Simulation summary

Compound  Case  Method  Remark  Result
splitting of SiHOC(CH$_3$)(CHC(CH$_3$)(O))* on Ir(211) into co-product adsorbates acetylacetonate (acac*) and SiH*  acac: acetylacetonate  harmonic transition-state theory on RPBE//rev-vdW-DF2  -  log10 of the forward rate coefficient in s⁻¹ at 200 °C 8.1; log10 of the forward rate coefficient in s⁻¹ at 300 °C 9.0; log10 of the forward rate coefficient in s⁻¹ at 400 °C 9.6; base-10 logarithm of the per-site reverse rate constant in s⁻¹ at 300 °C and unit coverages 1.4
clean Ru(0001) surface  reaction SiMe2(nOct)(NMe2) → C12H28NSi* + H* (by C-H scission; SiMe2(nOct)(NMe2) = (dimethylamino)dimethyl(octyl)silane), 1.57 nm² of surface per supercell  optB88-vdW//r2SCAN+rVV10  r2SCAN+rVV10 missed its lab check on barriers; crowded by its periodic images  activation barrier from the adsorbed state 0.46 eV; saddle-point energy relative to the isolated reactants -1.59 eV
N-substituted diamond (Fd-3m, N/(N+C) = 0.781%, N content 1.4×10²¹ cm⁻³)  without spin-orbit coupling, r2SCAN cell size and shape kept as before doping, periodically spaced neutral dopants, local point group 3m  TASK on r2SCAN geometries  not checked against measurements  calculated mean energy of the majority-spin N p level in the gap (above the valence band edge) 2.19 eV; calculated bottom of the majority-spin N p level in the gap (above the valence band edge) 2.00 eV; calculated top of the majority-spin N p level in the gap (above the valence band edge) 2.35 eV; occupied fraction of the majority-spin N p-derived defect level in the energy gap 100 %; share on N of the majority-spin N p level in the gap 26 %
a-InGaZnO$_4$ model prepared by cooling at 3 K/ps  Ga atom (bonded to 4 O at 1.82 to 1.90 Å), defect-free quenched configuration #3  DFT (r2SCAN)  such values missed their lab check; a learned potential made the glass  quadrupole interaction constant C_Q of the ⁷¹Ga nucleus 18.8 MHz; quadrupolar asymmetry 0.47
single boron solute atom on a substitutional site 1.2 Å below the (110) surface of rhodium  off-site relaxation of B  BEEF-vdW on rescaled rev-vdW-DF2 geometries  the same calculation in rev-vdW-DF2 missed its lab check on pure metals  E$_{subst}$ for B replacing Rh, with μ(B) = E(BH$_3$, gas) − (3/2)E(H$_2$, gas) and μ(Rh) = E(solid Rh) per atom -0.73 eV; energy of the impurity at this site relative to the same kind of site 5.2 Å deep (negative means more stable here) -0.78 eV
Si-N cleavage by F⁻(aq) + NH$_4$⁺(aq) in Si(NH$_2$)$_3$-NH$_2$ (SiN cluster model)  3 additional explicit water molecules, 1 M preassociated etchant, associative pathway  ωB97M-V/C-PCM//B3LYP-D4  this method missed its lab check; ωB97M-V's Si-N barriers are far below those from measured etch rates  overall free-energy barrier ΔG‡ (25 °C, largest climb from the reactants or any earlier minimum) 46.8 kJ mol⁻¹; base-10 logarithm of the per-bond Eyring rate in s⁻¹ at 25 °C and a pre-associated etchant concentration of 1 mol L⁻¹ 4.6
aqueous conversion of [Bi(HO2)2(H2O2)(OH)] (distorted seesaw, singlet, ligand bound by 2 O and 1 OH, protonated at O ×3 and coordinated O) to [Bi(HO2)3(H2O)2] (square pyramidal, singlet, ligand bound by 3 O, protonated at O ×3)  balanced by liquid water; ligand, in any protonation state: peroxide  PBE0-D3(BJ)/SMD//B3LYP-D4 with no outer waters  not checked against measurements  change in standard Gibbs free energy at 25 °C 16.0 kJ mol⁻¹
one boron atom incorporated on the silicon sublattice of TiSi at 5.0 Å below the Si/Ti-terminated (210) face  axes b < c < a  rev-vdW-DF2  this method missed its lab check on pure metals  E$_{subst}$ for B replacing Si, with μ(B) = E(BH$_3$, gas) − (3/2)E(H$_2$, gas) and μ(Si) = E(solid Si) per atom -0.58 eV